Calculated properties

At the r²SCAN ΔSCF level, Ti on In's site next to a vacancy of In in bixbyite In2O3 (Ia-3) (charge -2, on the In site with 6 O at 2.18 Å and the In site with 6 O at 2.13 to 2.23 Å, atom: Ti with 6 O at 1.82 to 2.23 Å, part of the defect) (remark: such values missed their lab check, which had only other elements) shows a Ti 2p core-level binding energy shift relative to substitutional Ti on the In site in charge state +1 of -1.30 eV, an initial-state Ti 2p binding-energy shift with respect to the Ti_In defect with charge +1 of -1.43 eV and a core-hole screening contribution to the Ti 2p binding-energy shift with respect to substitutional Ti_In with charge +1 of 0.13 eV.

At the r²SCAN ΔSCF level, a Ti atom (bonded to 4 N at 2.07 to 2.15 Å and 1 O at 2.14 Å; bonded to the added N; in the electrode's outer plane that the polarization points towards) at interstitial N (1.4 Å outside the electrode's outer plane that the polarization points towards) in a stack of orthorhombic Hf0.5Zr0.5O2 between TiN(111) electrodes (remark: atoms' shifts narrowly missed their lab check; one small model of the interface; the stack's own moments are left out) shows a defect-induced shift in the Ti 2p binding energy of the same atom of 0.27 eV.

According to PBEsol ΔSCF on r²SCAN geometries, a Ti atom (bonded to 5 N at 2.01 to 2.16 Å and 1 F at 2.21 Å; bonded to the added F; in the electrode's outer plane) at F on O's site (2.0 Å into the amorphous SiO2 from the electrode's outer plane) in a stack of amorphous SiO2 between TiN(001) electrodes with 1.7 more O per nm² (remark: atoms' shifts narrowly missed their lab check; one small model of the interface) has a defect-induced shift in the Ti 2p binding energy of the same atom of 0.21 eV, an initial-state term of ΔE_B(Ti 2p) relative to the same atom in the defect-free model of 0.27 eV and a final-state term of ΔE_B(Ti 2p) relative to the same atom in the defect-free model of -0.06 eV.

According to LAK ΔSCF on r²SCAN geometries, a Ti atom (bonded to 5 N at 2.06 to 2.14 Å and 1 O at 2.10 Å; bonded to the added O; 2.3 Å into the electrode from the electrode's outer plane) at interstitial O (0.3 Å into the electrode from the electrode's outer plane) in a stack of m-phase HfO₂(010) film between TiN(001) contacts with 7.5 added oxygen atoms per square nanometer (remark: atoms' shifts narrowly missed their lab check; one small model of the interface; includes a wider rearrangement of the stack; atoms move off their sites) has a defect-induced shift in the Ti 2p binding energy of the same atom of -0.13 eV.

According to PBEsol ΔSCF on r²SCAN geometries, N on O's site next to Ti on Hf's site in HfZrO4 (Pc) (polar orthorhombic phase, Hf and Zr in alternate (001) planes, charge -1, on the O site with 2 Hf at 2.12 to 2.24 Å and 2 Zr at 2.15 to 2.26 Å, atom: Ti with 1 N at 1.90 Å and 6 O at 1.95 to 2.36 Å, part of the defect) (remark: such values missed their lab check, which had only other elements) has a Ti 2p core-level binding energy shift relative to substitutional Ti on the Hf site in charge state 0 of -0.78 eV.

According to HSE06 ΔSCF on r²SCAN geometries, Mg on Hf's site next to Ti on Hf's site in monoclinic HfO2 (P21/c) (charge -2, atom: Ti with 7 O at 1.80 to 2.37 Å, part of the defect) (remark: such values missed their lab check, which had only other elements) has a Ti 2p core-level binding energy shift relative to substitutional Ti on the Hf site in charge state 0 of -0.65 eV.

According to PBEsol ΔSCF on r²SCAN geometries, the point defect Rh_Ti in tetragonal TiSrO₃ (I4/mcm, no. 140) (charge -1, atom: Ti with 6 O at 1.89 to 1.98 Å, 3.9 Å from the defect) (remark: such values missed their lab check, which had only other elements) has a Ti 2p core-level shift relative to the perfect crystal of -0.28 eV.

According to r²SCAN ΔSCF, a Ti atom (bonded to 5 N at 1.98 to 2.47 Å, 1 O at 2.02 Å and 1 F at 2.05 Å; bonded to the added F; 0.3 Å outside the electrode's outer plane) at interstitial F (2.1 Å into the monoclinic ZrO2(010) from the electrode's outer plane) in a stack of m-phase ZrO₂(010) film between TiN(001) contacts with 5.5 added oxygen atoms per square nanometer (remark: atoms' shifts narrowly missed their lab check; one small model of the interface; includes a wider rearrangement of the stack) has a defect-induced shift in the Ti 2p binding energy of the same atom of 0.24 eV.

At the r²SCAN ΔSCF level, the N_S–Ti_Mo complex in 2H-MoS₂ (P6₃/mmc, no. 194) (2H polytype, at the measured lattice, charge -1, atom: Ti with 1 N at 1.97 Å and 5 S at 2.43 to 2.49 Å, part of the defect) (remark: such values missed their lab check, which had only other elements) shows a Ti 2p core-level binding energy shift relative to substitutional Ti on the Mo site in charge state -2 of 0.66 eV, an initial-state Ti 2p binding-energy shift with respect to the Ti_Mo defect with charge -2 of 0.66 eV and a core-hole screening contribution to the Ti 2p binding-energy shift with respect to substitutional Ti_Mo with charge -2 of 0.00 eV.

At the HSE06 ΔSCF on r²SCAN geometries level, a vacancy of O next to interstitial H in rutile TiO2 (P42/mnm) (charge +1, atom: Ti with 5 O at 1.87 to 1.94 Å and 1 H at 2.11 Å, 2.1 Å from the defect) (remark: such values missed their lab check, which had only other elements; the H fills the vacancy) shows a Ti 2p core-level shift relative to the perfect crystal of -0.25 eV.